First-principles data

formula	symmetry	system	theory	remark	conduction-band effective mass [m₀]	experimental value
ordered Hf₀.₅Ti₀.₅S₂	P2₁/m	-	GGA-PBEsol	-	0.38	-
B-Nb2O5	C2/c	+2% uniaxial strain along [010], other dimensions held	GGA-PBE	-	1.13	unstrained Nb2O5 (phase not stated): electron mass 3 m_e (density-of-states)
PbCdTe₂ (lead cadmium telluride)	P3m1	P = 0.5 GPa	GGA-PBE	-	0.30	-
Ge4SSe3	Pm	+1.2% biaxial strain in the (001) plane	DFT-LDA	-	0.25	-
Hf₂SnSiO₈	I4̄m2	-	GGA-PBE	-	0.56	-
BaPbO3	Imma	-0.5% uniaxial strain along [100]	DFT-LDA	-	0.51	-
SnSi4Ge5	Cm	-	GFN1-xTB (tight binding)	doubtful	0.34	-
ordered In₁.₅Ga₀.₅O₃	R3	+2% (0001) biaxial strain	r2SCAN meta-GGA	-	0.18	-
Sn2GeSiO8	Pmmm	+3% shear strain between [010] and [100]	GGA-PBEsol	-	0.22	-
Zr2SnPtS8	C2/m	+2.4% biaxial strain in the (100) plane, other dimensions held	GFN1-xTB (tight binding)	-	0.57	-
Mg₅ZnS₆ (magnesium zinc sulfide)	C2/m	ε_[100] = -1%, uniaxial	WC	-	0.36	-
Mg₂CdZn₂S₅ (magnesium cadmium zinc sulfide)	Imm2	-	r2SCAN+D3(BJ)-ATM	-	0.24	-
Ga₃ScO₆ (gallium scandium oxide)	Cm	-1.2% (001) biaxial strain	GGA-PBE	-	0.30	-
ordered Hf₀.₅Ti₀.₅O₂	P4̄m2	-	GGA-PBEsol	doubtful	1.04	-
MgZn3O4	Cc	-	r2SCAN meta-GGA	-	0.25	-
La₄N₂Te₃	Pnnm	-	PW91	-	0.65	-
Pb2ScTaO6	P4/mmm	at 8 GPa	r2SCAN meta-GGA	doubtful	0.46	-
Tl2CO3	C2/m	+3% biaxial strain in the (010) plane	mBJ	-	0.79	-
ordered Cd₀.₅Zn₀.₅Te	P3m1	-	GGA-PBEsol	-	0.07	-
InGa2P2As	P3m1	-	PW91	-	0.04	-
Sn₄S₂SeTe	Pm	-	DFT-LDA	-	0.18	-
Ba₂BiTaS₆ (barium bismuth tantalum sulfide)	Fm3̄m	-	GGA-PBE	doubtful	0.64	-
CsRbPtI₆ (cesium rubidium platinum iodide)	F4̄3m	-2.4% (111) biaxial strain	revTPSS	-	0.35	-
Si₂GeO₆	C2	+3% (001) biaxial strain	DFT-LDA	-	0.54	-